Computed values

Compound & Space group & Theory & Mean distance from Se to its 2 nearest neighbours [Å] \\
\hline
monoclinic AuCs$_2$CuSe$_2$ & C2/m, No. 12 & HSE & 2.370 \\